Computed values

At the DFT-HSE06 level, the (100) surface of ordered Cd0.4Zn0.6S [C2, #5] (d_slab = 13.2 Å) shows a conduction band minimum below the vacuum level of 4.1 eV.
At the DFT-r2SCAN level, the (100) surface of Hg2Zn3S4Se [I-4m2, #119] (d_slab = 5.9 Å) shows a conduction band minimum below the vacuum level of 4.2 eV.
According to DFT-PBEsol, a two-dimensional (2D) nanosheet of ordered InSe0.75S0.25 (remark: doubtful) has a conduction band minimum below the vacuum level of 4.4 eV.
According to HISS, the (100) surface of TaMoO4 [I41md, #109] (d_slab = 6.9 Å) has a conduction band minimum below the vacuum level of 4.9 eV.
At the DFT-HSE06 level, the (010) surface of SrScAgTe3 [P21/m] (8.5 Å film) shows a conduction band minimum below the vacuum level of 3.3 eV.
According to DFT-r2SCAN, the (110) surface of SnPo [F-43m] (12.7 Å film) has a conduction band minimum below the vacuum level of 4.4 eV.
According to N12-SX, the (110) surface of CdO [I4/mcm, #140] (d_slab = 10.8 Å) has a conduction band minimum below the vacuum level of 4.1 eV.
At the DFT-HSE06 level, the (001) surface of scheelite LuPO4 (d_slab = 5.5 Å) shows a conduction band minimum below the vacuum level of 2.0 eV.
At the WC level, the (010) surface of K2HOCl [P21/m, #11] (d_slab = 8.3 Å) shows a conduction band minimum below the vacuum level of 0.6 eV.
At the DFT-HSE06 level, the (11-20) surface of KScSe2 [R-3m, #166] (d_slab = 7.9 Å) shows a conduction band minimum below the vacuum level of 2.3 eV.
At the r2SCAN+SOC level, the (001) surface of RbCuTe3 [C2/c, #15] (d_slab = 3.8 Å) shows a conduction band minimum below the vacuum level of 4.1 eV.
At the DFT-r2SCAN level, the (11-20) surface of SnGe3Se3Te [R3m] (4.0 Å film) shows a conduction band minimum below the vacuum level of 3.9 eV.
At the DFT-r2SCAN level, the (11-20) surface of LaLuO3 [P63/mmc] (7.6 Å film) shows a conduction band minimum below the vacuum level of 1.4 eV.
At the DFT-PBEsol level, the (11-20) surface of Cd4ZnSeTe4 [R3m, #160] (d_slab = 6.7 Å) shows a conduction band minimum below the vacuum level of 3.8 eV.
At the DFT-r2SCAN level, the (001) surface of BaH4O2Br2 [C2/c] (11.4 Å film) shows a conduction band minimum below the vacuum level of 1.6 eV.
At the DFT (LDA) level, the (100) surface of Cd2ZnSeTe2 [Cmc21, #36] (d_slab = 19.8 Å) shows a conduction band minimum below the vacuum level of 4.5 eV.